Simulation summary

When Ti(cyclo[CCHCHCHCH]) adsorbed on Si-terminated TiSi(210) (axes b < c < a) is calculated with r²SCAN+rVV10//rev-vdW-DF2 (remark: the same calculation in rev-vdW-DF2 missed its lab check), the formation energy (against Ti(s), CH4(g) and H2(g)) is 5.34 eV. When atomic H adsorbed on Si-terminated HfSi(210) (axes b < c < a) is calculated with optB88-vdW//rev-vdW-DF2 (remark: the same calculation in rev-vdW-DF2 missed its lab check), the formation energy (against H2(g)) is -0.21 eV. We ran rev-vdW-DF2 on adsorbed CH3C(C)C(CC)CHCHCC on Ru(0001) (remark: this method missed its lab check) and found that its formation energy (against CH4(g) and H2(g)) is 10.33 eV. We ran rev-vdW-DF2 on CHC adsorbed on the Rh(111) surface precovered with 6.0 × 10^14 CH3C/cm² (1.01 nm² surface supercell) (remark: this method missed its lab check on clean surfaces) and found that its formation energy (against CH4(g) and H2(g)) is 2.88 eV and its change in adsorption energy from the clean surface (positive if weaker) is 0.44 eV. When CH2N(CH)CHC on Ni-terminated delta-Ni2Si(100) (axes b < a < c) is calculated with RPBE//rev-vdW-DF2 (remark: the same calculation in rev-vdW-DF2 missed its lab check), the formation energy (against CH4(g), NH3(g) and H2(g)) is 8.10 eV. We ran RPBE//rev-vdW-DF2 on cyclo[CCHCHCHCHCH] adsorbed on Al-terminated γ-TiAl(110) (remark: the same calculation in rev-vdW-DF2 missed its lab check) and found that its formation energy (against CH4(g) and H2(g)) is 7.95 eV. We ran r2SCAN on an interstitial H2O (molecular or as 2 OH) in a-In-Ga-Zn-O with In:Ga:Zn = 3:1:2 (at a site beside a void where it rests at charge 0 as two hydroxyls, with O bonded to Zn at 2.05 Å, In at 2.23 Å, In at 2.36 Å, and O bonded to In at 2.07 Å, In at 2.15 Å, Fermi level at the conduction band minimum, against water vapour) (remark: a learned potential made the glass; not checked against measurements, and a related check on crystals missed; without dispersion; one site in one model) and found that its formation energy (charge 0) is -0.80 eV. When adsorbed CH3C on Mo(110) is calculated with r²SCAN+rVV10//rev-vdW-DF2 (remark: the same calculation in rev-vdW-DF2 missed its lab check), the formation energy (against CH4(g) and H2(g)) is 0.79 eV.